Simulation summary

AlC4Mo6Ru (P-6m2) by DFT-PBEsol => volume per atom 12.0 A^3/atom
CsCuI2 (P4/nmm) by DD-r2SCANH => calculated minimum direct band gap 3.447 eV
La2Ru2GeSi (P4mm), at 2 GPa by DFT-r2SCAN (remark: without LO-TO splitting) => highest phonon wavenumber at q = 0 (without LO–TO splitting) 345 cm⁻¹
cadmium orthogermanate (Cd2GeO4) (C2/m), keeping the Cd2SnO4 lattice by DFT-HSE06 => average nearest-neighbor distance 1.993 angstrom, ⟨d⟩ from the Ge site to its 6 NNs 1.993 angstrom